Calculated properties

InSbSe in Cm, at 600 K by r²SCAN+rVV10 => median phonon group velocity (heat-carrying modes, κ_max direction) 1.3 km s⁻¹, κ-weighted median phonon lifetime for transport along the most conductive direction 10 ps
HBO2 in P21/c, holes by r²SCAN+SOC (remark: The holes are so heavy that they may hop rather than move in bands, which the calculation assumes) => S at carrier concentration 1e+18 cm⁻³ and T = 600 K 840 uV/K, S at carrier concentration 1e+19 cm⁻³ and T = 600 K 642 uV/K, S at carrier concentration 1e+20 cm⁻³ and T = 600 K 444 uV/K, S at carrier concentration 1e+21 cm⁻³ and T = 600 K 246 uV/K
rosiaite (lead metaantimonate), at 300 K by DFT-r2SCAN => frequency below which phonons contribute 50% of κL 96 cm⁻¹, frequency below which phonons contribute 90% of κL 301 cm⁻¹
RhGaS3 in Pnma, at 300 K by DFT-r2SCAN => median vg (heat carriers, lowest-κ direction) 1.6 km s⁻¹, median lifetime of heat-carrying phonons along the direction of lowest thermal conductivity 82 ps
T′-La438 by r²SCAN+U => Δa/a0 in percent at a ΔV/V0 of 1% 0.27, percent c-axis strain at 1% volumetric strain 0.46
Ta2Sm2O7Cl2 in C2/m by DFT-r2SCAN (remark: 4f levels left out) => energy above the convex hull 0.0 meV/atom, mass density 7.48 g/cm³, spin-orbit-corrected formation energy per atom -3.278 eV per atom
hexagonal GaNaCs2F6, n-type carriers by r²SCAN+SOC => S at carrier concentration 1e+18 cm⁻³ and T = 600 K -494 uV/K, S at carrier concentration 1e+19 cm⁻³ and T = 600 K -298 uV/K, S at carrier concentration 1e+20 cm⁻³ and T = 600 K -124 uV/K
GaLa2SbO7 in Imma by DFT-r2SCAN (remark: without LO-TO splitting) => highest optical phonon frequency at Γ 709 cm⁻¹
copper selenate in P2_1/m, at 600 K by DFT-r2SCAN => phonon thermal conductivity in the a direction inside one 100 nm grain 2.1 W/m·K, grain-interior phonon thermal conductivity parallel to b at 100 nm grain size 1.5 W/m·K, phonon thermal conductivity in the c direction inside one 100 nm grain 1.2 W/m·K
barium iron niobate in Fm-3m by r²SCAN+U => formation energy from the elements -2.93 eV per atom
ZnBiCa2O5 in Cmc2_1 by DFT-r2SCAN (remark: without LO-TO splitting) => highest optical phonon frequency at Γ 562 cm⁻¹
In2Cu2Te3S in C2 by r²SCAN+SOC (remark: The undoped crystal's own electrons and holes change the coefficient by 10 μV/K or more up to 10¹⁸ per cm³ at 600 K and up to 10¹⁹ at 900 K, and the second set's often at heavier doping and lower temperature too. Those values, of which some even have their sign reversed, hang on the gap, and on giving electrons and holes the same relaxation time. r2SCAN usually makes a gap too narrow. HSE06 gives these bands a gap of 0.85 eV) => undoped electrical conductivity over relaxation time along the best-conducting direction at room temperature 0.0018 ×10¹⁸ per Ω m s, undoped electrical conductivity over relaxation time along the best-conducting direction at 600 K 0.13 ×10¹⁸ per Ω m s, undoped electrical conductivity over relaxation time along the best-conducting direction at 900 K 0.67 ×10¹⁸ per Ω m s, undoped σ/τ along the second-best conducting axis at room temperature 0.0018 ×10¹⁸ per Ω m s, undoped σ/τ along the second-best conducting axis at 600 K 0.12 ×10¹⁸ per Ω m s, undoped σ/τ along the second-best conducting axis at 900 K 0.59 ×10¹⁸ per Ω m s
In2GeSe4 in C2/m, holes by r²SCAN+SOC (remark: The undoped crystal's own electrons and holes change the coefficient by 10 μV/K or more up to 10¹⁹ per cm³ at 600 K and up to 10²⁰ at 900 K, and the second set's often at heavier doping and lower temperature too. Those values, of which some even have their sign reversed, hang on the gap, and on giving electrons and holes the same relaxation time. r2SCAN usually makes a gap too narrow. HSE06 gives these bands a gap of 0.56 eV) => S at carrier concentration 1e+18 cm⁻³ and T = 300 K 486 uV/K, S at carrier concentration 1e+19 cm⁻³ and T = 300 K 299 uV/K, S at carrier concentration 1e+20 cm⁻³ and T = 300 K 129 uV/K, S at carrier concentration 1e+21 cm⁻³ and T = 300 K 43 uV/K
PtNiF6 in R-3, at 600 K by r²SCAN+U => median free path of the heat carriers 15 nm, thermal-conductivity-weighted median phonon group velocity 2.8 km s⁻¹, median lifetime of the phonons responsible for heat conduction 5.0 ps
cubic cesium lead fluoride by DFT-r2SCAN => energy above the convex hull 13 meV/atom, cohesion energy 3.92 eV per atom, mass density 5.84 g/cm³, spin-orbit-corrected formation energy per atom -2.624 eV per atom; vs observed: density = 6 g/cm³
hexagonal praseodymium hydroxide, valence-band holes by DFT-HSE06 => S at carrier concentration 1e+18 cm⁻³ and T = 300 K 537 uV/K, S at carrier concentration 1e+19 cm⁻³ and T = 300 K 340 uV/K, S at carrier concentration 1e+20 cm⁻³ and T = 300 K 159 uV/K, S at carrier concentration 1e+21 cm⁻³ and T = 300 K 60 uV/K
Sm2O2CN2 in P-3m1, at 300 K by DFT-r2SCAN => median free path of the heat carriers 29 nm, thermal-conductivity-weighted median phonon group velocity 2.7 km s⁻¹, median lifetime of the phonons responsible for heat conduction 10 ps
orthorhombic TiDy2O5 by DFT-r2SCAN => specific heat cv at 298 K 0.340 J/(g K)
Bi2PdRuZr2 in I-42d, at 600 K by DFT-r2SCAN => median free path of the heat carriers 35 nm, thermal-conductivity-weighted median phonon group velocity 2.2 km s⁻¹, median lifetime of the phonons responsible for heat conduction 14 ps
Ga2SrP2 in R-3m, valence-band holes by r²SCAN+SOC (remark: The undoped crystal's own electrons and holes change the coefficient by 10 μV/K or more up to 10¹⁸ per cm³ at 600 K and up to 10¹⁹ at 900 K, and the second set's often at heavier doping and lower temperature too. Those values hang on the gap, and on giving electrons and holes the same relaxation time. r2SCAN usually makes a gap too narrow. HSE06 gives these bands a gap of 0.56 eV) => S at carrier concentration 1e+18 cm⁻³ and T = 300 K 286 uV/K, S at carrier concentration 1e+19 cm⁻³ and T = 300 K 119 uV/K, S at carrier concentration 1e+20 cm⁻³ and T = 300 K 36 uV/K
InYBa3S6 in R-3c by r²SCAN+rVV10 and r²SCAN => Fröhlich α (electrons) 1.80, electron-polaron binding energy Eb 62 meV, conduction-band polaron mass 0.78 mₑ, dimensionless Fröhlich hole–phonon coupling constant 2.82, E_bind of the hole polaron 99 meV, effective mass of the hole polaron 2.7 mₑ
TiBaS4 in C2/c by r²SCAN and r²SCAN+rVV10 => static εr 10.9
CsCaN3O6 in R3, valence-band holes by r²SCAN+SOC (remark: The holes are so heavy that they may hop rather than move in bands, which the calculation assumes) => S at carrier concentration 1e+18 cm⁻³ and T = 300 K 789 uV/K, S at carrier concentration 1e+19 cm⁻³ and T = 300 K 591 uV/K, S at carrier concentration 1e+20 cm⁻³ and T = 300 K 393 uV/K, S at carrier concentration 1e+21 cm⁻³ and T = 300 K 197 uV/K
uranium oxytribromide in P4_2/mnm by r²SCAN+rVV10 => mean force-constant self-term for U 359 N/m, mean force-constant self-term for O 122 N/m, mean force-constant self-term for Br 68 N/m